## substrate-free Hf0.5Zr0.5O2 film 2 cation layers thick, cut parallel to the (110) plane of the tetragonal P42/nmc crystal, indexed on a 3.6 × 3.6 × 5.2 Å cell, Hf and Zr in alternate planes, in-plane lattice relaxed, with areas as cut, bare, held to its symmetry
HSE06 on r2SCAN+rVV10 geometries results
remark: not checked against measurements; the film left that phase as it relaxed, and what it became depends on the search; the k-mesh can miss a band edge
ionisation energy (mean of both faces): 8.56 eV
electron affinity (mean of both faces): 6.09 eV
calculated band gap (counting any surface states): 2.47 eV

## chlorine interstitial (Cl_i) in amorphous In-Ga oxide with In:Ga = 1:5, charge -1, as a chloride ion, with Cl bonded to In at 2.55 Å, Ga at 2.65 Å
r2SCAN results
remark: a learned potential made the glass
highest harmonic wavenumber of the defect's atoms, with the host held: 258 cm-1
Bader charge of that Cl: -0.69 e

## one Ru adatom on strained Cu(100) (ε_xx = ε_yy = +1.5%)
PBEsol results
remark: the same calculation in r2SCAN+rVV10 missed its lab check on metal adatoms
adsorption energy from the free atom (negative if bound): -4.582 eV

## amorphous AlF3, top Al atom (originally bonded to 5 F) carrying 2 C2H5 (the surface has 2 F fewer), 1.39 nm² cell
r2SCAN+rVV10 results
remark: a state may be metastable; one site of one small amorphous model
Bader charge of the Al atom: 2.46 e
total Bader charge of the ligands: -1.48 e
outward displacement of the Al atom: 0.23 Å
length of the Al atom's shortest bond to the surface: 1.79 Å
number of the Al atom's remaining bonds to the surface: 2

## Al(Hf) substitutional point defect at the 180° domain wall with (110) wall plane in FE orthorhombic Pca2_1 Hf0.5Zr0.5O2, with the tetragonal pattern reversed and the polar layers in register, cations ordered in planes that alternate along c, charge -1, defect at (0.5, 0.5, 0) of the non-polar parent's cell, one defect per 74 Å² of wall, wall moving with oxygen crossing the cation plane
HSE06 on r2SCAN+rVV10 geometries results
remark: not checked against measurements; depends on the cell's width; uncorrected for its images' field, which can attract the wall
barrier for the wall to step through the defect (easier direction): 0.298 eV
barrier for the wall to step through the defect (harder direction): 0.583 eV
highest overall climb for the wall to pass the defect (easier direction): 0.558 eV
highest overall climb for the wall to pass the defect (harder direction): 0.684 eV

## pair of bare W(110) and, as its reference, amorphous SiO2 with 4.1 OH/nm², initial uptake of tetrakis(dimethylamido)titanium with no inhibitor, 10 Pa precursor partial pressure
transition-state theory on optB88-vdW//r2SCAN+rVV10 (no better than guessing on published processes) results
remark: r2SCAN+rVV10 missed its lab check on sticking probabilities; first steps on ideal surfaces, not a film's selectivity; one patch of a glass that a learned potential made; the slab has a lower form; this approach missed its lab check on selectivity; uptake on SiO2 may be too high; uptake on W(110) may be too high
log10 of the uptake rate on W(110) over that on SiO2 (150 °C): 0.0
log10 of the uptake rate on W(110) over that on SiO2 (250 °C): 0.0
log10 of the uptake rate on W(110) over that on SiO2 (350 °C): 0.0

## amorphous SiO2 slab bearing 4.1 OH per square nanometer of surface, band of the antisymmetric deformation of CH3 bonded to Si (6 modes per cell) at the reacting site after the step O-H* + SiMe3(OEt) → O-SiMe3* + EtOH, supercell cross-section 1.5 nm²
PBEsol results
remark: not checked against measurements; one small patch, and a learned potential made the glass; the product may have lower forms
infrared intensity (per cell, field normal to the surface): 7.5 km/mol

## Ti-doped Pbcn Hf0.5Zr0.5O2 (6.25 cat.% Ti), epitaxially strained to the (001) plane of the polar phase at 0% biaxial strain, in its own lowest-energy orientation, single Hf15Zr15Ti2O64 SQS
r2SCAN+rVV10 results
volume per cation site: 36.72 Å³
mean in-plane stress (positive if tensile): 5.4 GPa

## the reaction H2* → 2 H* on Ru(0001) precovered with 7.9 O per nm², 1.02 nm² cell
harmonic transition-state theory on rev-vdW-DF2 results
remark: this method missed its lab check on clean surfaces' barriers
log10 of the forward rate constant in s⁻¹ (200 °C): 11.9
log10 of the forward rate constant in s⁻¹ (300 °C): 12.1
log10 of the forward rate constant in s⁻¹ (400 °C): 12.2
log10 of the backward rate constant in s⁻¹ (300 °C, per site at unit coverages): 11.3
log10 of the reaction probability per collision from the gas (300 °C, if the layer doesn't block it): -0.3

## layered hexagonal AlN alloyed with Be and Hf (4.17% and 4.17% of the cation sublattice, respectively), flat layers imposed, cell and ions relaxed to zero stress, single Al44Be2Hf2N48 SQS cell
LDA results
remark: not checked against measurements
lattice constant a: 3.281 Å
lattice constant c: 4.141 Å

## amorphous InGaZnO4 bearing 6.9 OH groups per square nanometer, surface In atom (bonded to 4 O, and to Cl of the adsorbate; 1.4 Å below the adsorbate-free surface's top heavy atom) beside intact adsorbed InCl3, surface coverage 0.86 nm⁻²
r2SCAN ΔSCF on r2SCAN+rVV10 geometries results
remark: its lab check passed, but had no case like this; one small patch, and a learned potential made the glass; the surface is metastable, as it has a lower form; partly dissociated, with a bond stretched by over 18%; a bond of the surface opens
core-level In 3d5/2 binding-energy shift (relative to the substrate's own line): 0.78 eV
initial-state part of the In 3d5/2 shift (relative to the substrate's own line): 0.58 eV
final-state (screening) part of the In 3d5/2 shift (relative to the substrate's own line): 0.20 eV

## amorphous In-Ga oxide (In:Ga = 1:2), O atom (neighbours Ga at 1.87 Å (which has 4 O), Ga at 1.91 Å (4 O), Ga at 1.98 Å (4 O); H at 2.28 Å; 2.28 Å from the defect) at interstitial H (charge 0; as H on metal; nearest metals Ga at 2.1 Å, Ga at 2.5 Å, In at 2.5 Å, Ga at 2.6 Å and Ga at 3.1 Å)
LAK on r2SCAN geometries results
remark: a learned potential made the glass; this form is never the stable one in HSE06
net s spin on the atom (in its PAW sphere): 0.004 electrons
net p spin on the atom (in its PAW sphere): 0.064 electrons

## a 2-atom Mo cluster on monolayer WSe2, lowest heaped or upright form
r2SCAN+rVV10 results
shortest Mo-Mo distance within the cluster: 2.02 Å
shortest distance to a surface Se atom: 2.84 Å
net Bader charge on the cluster: 0.32 e
net Hirshfeld spin moment on the cluster: 0.6 μB
adhesion energy against the free cluster frozen in this shape (positive if bound): 0.98 eV

## SnO2 (P42/mnm) with Ce on 3.12% of the Sn sites (8.6×10²⁰ cm⁻³), periodic array of neutral dopants, at the undoped r2SCAN lattice, no spin-orbit coupling
LAK on r2SCAN geometries results
remark: not checked against measurements
number of free carriers per dopant in the host's bands: 0.00

## the reaction CHNH* → CH* + NH* on Si-terminated TaSi2(10-12)
harmonic transition-state theory on r2SCAN+rVV10//rev-vdW-DF2 results
remark: the same calculation in rev-vdW-DF2 missed its lab check on barriers
log10 of the forward rate constant in s⁻¹ (200 °C): 7.6
log10 of the forward rate constant in s⁻¹ (300 °C): 8.6
log10 of the forward rate constant in s⁻¹ (400 °C): 9.3

## isolated Ag atom on defective free-standing ML 1H-MoSe2 (one V_Se, upper Se sublayer)
RPBE on r2SCAN+rVV10 geometries results
remark: not checked against measurements
barrier to pass through the sheet from where it lands (from above): 4.79 eV
barrier to pass through the sheet from where it lands (from below): 3.33 eV